First-principles data

fluorinated (111)-oriented bixbyite Y2O3 surface with 3.1 μ-F per nm², surface Y atom (bonded to 5 O, and to O of the adsorbate; 1.4 Å below the adsorbate-free surface's top heavy atom) beside reacted acetylacetone (enol) (split into C5H7O2 (on Y) and H (on O)), coverage 0.52 per nm² / PBEsol ΔSCF on r²SCAN+rVV10 geometries (remark: its lab check passed, but had no case like this; other products may be lower; less sure for a transition metal in a compound) / ΔEB(Y 3d5/2) relative to the substrate line 0.42 eV